First-principles data

Within DFT (PBEsol), the band of the antisymmetric Mo-O stretch of O bonded to Mo and Ti (one mode per cell) at the reacting site after the step MoO2Cl* → MoO2* + Cl* (earlier: MoO2Cl2 dissociates at its bond to Cl) on bare anatase TiO2(101) (1.2 nm² cell) (remark: not checked against measurements; the product may have lower forms) is found to have an IR intensity per cell from the dynamic dipole normal to the surface of 1.1 km/mol.